DFT results

BaPtCl6 [R-3m, #166] was studied in r²SCAN+rVV10, where its Ba 5p orbital occupancy per atom equals 6.0, its barium 5p band centre (filled states only, valence band top at zero) equals -11.49 eV, its Pt 5d orbital occupancy per atom equals 8.0, its platinum 5d band centre (filled states only, valence band top at zero) equals -3.55 eV, its Cl 3p orbital occupancy per atom equals 5.4 and its chlorine 3p band centre (filled states only, valence band top at zero) equals -2.01 eV.
EuGdMg2 [P4/mmm, #123] was studied in DFT (r2SCAN), where its total magnetic moment per atom equals 0.00 μB/atom.
Within DFT (r2SCAN), LaYIn [I4mm] is found to have a V/N of 31.7 Å³/atom.
Within DFT (r2SCAN), CuCoIrS4 [Imma, #74] is found to have a ratio of absorption cross-section to particle volume for a small sphere suspended in water at wavelengths of 400 to 700 nm of 12 μm²/μm³ and a ratio of absorption cross-section to particle volume for a small sphere suspended in water at wavelengths of 700 to 1350 nm of 5.7 μm²/μm³.
Within r²SCAN+rVV10, C14H10ClN3O4 [P-1, #2] is found to have a conduction-band density-of-states effective mass of 13 m_0, a CB effective density of states at 300 K of 1.2e+21 cm^-3, an energy offset of the second conduction band from the first of 0.10 eV, a mh* of 6.5 m_0, a hole density-of-states effective mass of 9.0 m_0 and an effective valence band density of states (300 K) of 6.8e+20 cm^-3.
Within DFT (r2SCAN), CuPt2S4 [P2/m] is found to have an electron effective mass at 2° from the a axis of 0.26 m_0, a me* (2° from c*) of 0.29 m_0 and a conduction-band effective mass along b of 0.50 m_0.
BaPd2Ag10 [Fmmm, #69] was studied in DFT (r2SCAN), where its ratio of absorption cross-section to particle volume for a small sphere suspended in water at wavelengths of 400 to 700 nm equals 32 μm²/μm³ and its ratio of absorption cross-section to particle volume for a small sphere suspended in water at wavelengths of 700 to 1350 nm equals 4.2 μm²/μm³.
Within DFT (r2SCAN), Hf5PdSb3 [P63/mcm, #193] is found to have a formation enthalpy of -0.61 eV/atom.
Within DFT (r2SCAN), the 193Ir Mössbauer spectrum of ErIrSi [Pnma] is found to have an iridium isomer shift referenced to metallic iridium of 0.42 mm/s.
Zr4CoBi [P21/m, #11] was studied in DFT (r2SCAN), where its maximum ρλ over the transport axes equals 44.5 ×10⁻¹⁶ Ω m².
Within DFT (r2SCAN), Y6CN2S2 [C2/m, #12] is found to have a reflectivity (450 nm) of 22 %, a reflectivity (550 nm) of 30 %, a reflectivity (633 nm) of 33 % and a reflectivity (650 nm) of 32 %.
Within r²SCAN+U shifted to the HSE06 gap, Ca2Mn(AsO4)2·2H2O [P-1, #2] is found to have a n(0) of 1.72, an electronic contribution to the dielectric constant of 2.95, a RI at 589 nm of 1.74, a birefringence Δn at long wavelengths of 0.015, a 589 nm birefringence of 0.015 and a νd of 53. As measured, it has a refractive index of 1.751 (parabrandtite, at 589 nm, greatest principal value).